monoclinic Hf2Te (hafnium telluride) (space group C2/m) by SOGGA (remark: doubtful: it includes the strain energy of another functional's geometry) => formation energy -0.5 eV/atom
monoclinic Ta3TeSe5 (space group Cm) by r2SCAN+D3(BJ) => computed band gap 0.0 eV
orthorhombic Fe-Ir-Rh compound FeIr2Rh (space group Pmm2), (110) surface, 8.7 Å thick film by PBEsol (remark: not the ground state) => density of states within about 0.2 eV of the Fermi level 1.289 states/eV per atom, spin polarisation near the Fermi level -9.02 %, largest spin moment on one atom 2.873 μB
tetragonal Rb2NaMnF6 (rubidium sodium manganese fluoride) (space group I4/mmm), (100) surface, 8.8 Å thick film by PET-OMat-S (machine-learned potential) => surface energy 0.4 J/m2
tetragonal copper aluminum telluride (space group I-42d), substitutional Cd impurity at the Cu site, substituted fraction x = 1/8 by LDA (remark: doubtful: it includes the strain energy of another functional's geometry) => substitution energy 0.9 eV
orthorhombic Cd4Zn3S7 (cadmium zinc sulfide) (space group Imm2), substitutional As impurity at the S site (site 4 of 7), substituted fraction x = 1/14 by r2SCAN => substitution energy 2.5 eV
orthorhombic FrHO (space group Cmc21), neutral native Fr interstitial, 36-atom host supercell by r2SCAN => computed widest gap near the Fermi level 3.852 eV, computed gap between filled and empty levels 0.000 eV
monoclinic YMoN3 (yttrium molybdenum nitride) (space group P21/m), (010) surface, 3.6 Å thick film by HISS => electron affinity 2.3 eV
triclinic Al5B20C2N23 (space group P1), two dopants in close proximity by B3PW91 (remark: doubtful: it includes the strain energy of another functional's geometry) => interaction energy of the pair (negative for attraction) -2.353 eV
trigonal Ta-W-Mo compound Ta2W3Mo4 (space group P-3m1), (11-20) surface, 4.5 Å thick film by HSE06 => density of states within about 0.2 eV of the Fermi level 0.569 states/eV per atom
Ba9BiAs2O3 (space group P-3m1) by r2SCAN => formation energy -1.7 eV/atom
Li2SiO3 (space group Cmc21), neutral Li-on-Si antisite, 36-atom cell by r2SCAN => net spin moment of the cell 3 μB, largest spin moment on one atom 1.071 μB